HSE06 run on CuGaBr4 (I-4), neutral Ga vacancy, 30-atom cell, from the pure elements finished: formation energy = 5.52 eV